Simulation summary

- GaP, doped with 10^18.3 cm⁻³ Be, grown at 900 °C with anion share 0: HSE (33% exact exchange) defect calculations acceptor depth 0.0392 eV
- zinc-doped GaAs with a dopant concentration of 10^18.65 cm⁻³, grown at 900 °C and anion share 0.5: HSE (33% exact exchange) with PBEsol spin-orbit shift acceptor depth 0.0236 eV
- Mg-doped (10^15 cm⁻³) AlN alloyed with 35% GaN and grown at 1400 °C with an anion share of 1: HSE (33% exact exchange) acceptor depth 0.752 eV
- CuI with 20% CuBr, doped with 10^16.5 cm⁻³ S, grown at 350 °C with anion share 0.74: HSE (33% exact exchange) with PBEsol spin-orbit shift acceptor depth 0.400 eV